Calculated properties

At the hybrid DFT (HSE06) level, a neutral vacant nitrogen site (Va_{N}) in InLa2SrN in #123 (30-atom simulation cell) shows a DOS within ~0.4 eV of E_F of 0.432 states/eV per atom.
At the DFT (PBEsol) level, a zinc substitutional on silicon (Zn_{Si}) in ringwoodite (dimagnesium silicate) (sublattice concentration 1/8) shows a substitution energy E_sub of 8.6 eV.
At the DFT (PBEsol) level, spinel VMg2O4 shows a magnetization M of 0.1 μ_B/atom.
At the hybrid DFT (HSE06) level, a (010)-oriented surface of Ag3SF2 in #71 (slab thickness = 9.8 Å) (remark: doubtful: it includes the strain energy of another functional's geometry) shows an E_surf of 0.2 J/m2.
According to DFT (LDA), MnCo2In in Fm-3m has a volume per atom of 12 Å³/atom.
At the DFT (r2SCAN) level, a gallium substitutional on copper (Ga_{Cu}) in B2 CuPd in #221 (dopant: Ga, 3.7%) shows a lattice parameter along the a axis of 2.981 Å, an average of the 8 shortest interatomic distances from the doping site of 2.559 Å and a change in cell volume per atom of 0.136 %.
According to HSEsol, NiCu in Pnma has a DOS within ~0.4 eV of E_F of 0.286 states/eV per atom, a spin polarization around the Fermi energy of -17.68 % and a largest local magnetic moment (spin contribution) of 0.917 μ_B.
At the r2SCAN+rVV10 level, a neutral vacant cobalt site (Va_{Co}) in Co3IrNb2 in #194 (vs. pure elements, 36 atoms/cell) (remark: doubtful: the cells may be in different spin or electronic states, so their differences needn't come from the stated change) shows a formation enthalpy of 0.6 eV.
At the HSEsol level, ScSbS2 in #15 shows a volume per atom of 23 Å³/atom.
According to DFT (r2SCAN), a neutral Se vacancy (site 4 of 6) in CdHg2Zn3Se6 in Pmm2 (24-atom cell) has a mean radial displacement of the defect's first coordination shell (positive outward) of -0.283 Å and a maximum host-atom displacement of 0.760 Å.
According to DFT (r2SCAN), a neutral Sr-on-Ca antisite in Sr2Ca6IrPd in Fm-3m (40-atom cell, from the pure elements) has a formation enthalpy of 0.2 eV.
At the DFT (PBEsol) level, InAlMg5Ca in #15 shows an E_form of -0.1 eV/atom.
According to PBEsol+SOC, plutonium(III) bromide in #176 has a largest local magnetic moment (spin contribution) of 4.688 μ_B and a maximum absolute local orbital moment of 3.349 μ_B.
At the DFT (PBEsol) level, Rh2OsFeLa4Si8 in #8 shows a DOS within ~0.4 eV of E_F of 0.451 states/eV per atom and a mixing enthalpy with respect to Amm2 La2FeRhSi4 and Amm2 La2OsRhSi4 of -1.238 meV per atom.
At the hybrid DFT (HSE06) level, a sodium substitutional on barium (Na_{Ba}) in cubic MoBaO3 (dopant: Na, 7.14%) shows a DOS within ~0.4 eV of E_F of 0.307 states/eV per atom.
According to BEEF-vdW, a (110)-oriented film of SnPd (ca. 10 Å thick) (remark: doubtful) has a DOS within ~0.2 eV of E_F of 0.360 states/eV per atom.